Calculated properties

Compound & System & Functional & Remark & Result \\
\hline
bare Cu(111) & surface Cu atom (bonded to 9 Cu, and to Hf of the adsorbate; 0.1 Å above the adsorbate-free surface's top heavy atom) beside intact adsorbed Hf(NEtMe)4, coverage 0.67 per nm² & PBEsol ΔSCF on r2SCAN+rVV10 geometries & its lab check passed, but had no case like this & core-level Cu 2p3/2 binding energy (from the Fermi level, calibrated to one measured line) 932.61 eV; core-level Cu 2p3/2 binding-energy shift (relative to the substrate's own line) -0.20 eV \\
α-cristobalite SiO2(101) with 4.9 single silanols per nm² & reaction O-WF5* + AlEt3 → O-WEtF4* + AlEt2F (ligand swap with a co-reactant; following O-H* + WF6 → O-WF5* + HF; the grafted W is bonded to one O of the surface), 1.63 nm² cell & transition-state theory on HSE06-D3(BJ)//r2SCAN+rVV10 & not checked against measurements; the products lie above the transition state & log10 of the rate constant of crossing the barrier in s⁻¹ (from the adsorbed state, 100 °C) 3.3; log10 of the rate constant of crossing the barrier in s⁻¹ (from the adsorbed state, 200 °C) 5.1; log10 of the rate constant of crossing the barrier in s⁻¹ (from the adsorbed state, 300 °C) 6.3; log10 of the rate constant of crossing the barrier in s⁻¹ (from the adsorbed state, 400 °C) 7.1 \\